Calculated properties

Task: estimate the hybrid DFT (HSE06) result for monoclinic ordered Ga$_{0.25}$Al$_{0.75}$As$_{0.5}$P$_{0.25}$Sb$_{0.25}$ (Pm) (-0.5% (001) biaxial strain).
Answer: cell volume per atom 23.6 Å^3/atom

Task: estimate the r²SCAN+rVV10+SOC result for Na2Pb2S3 (C2/m).
Answer: calculated band-gap energy 1.09 eV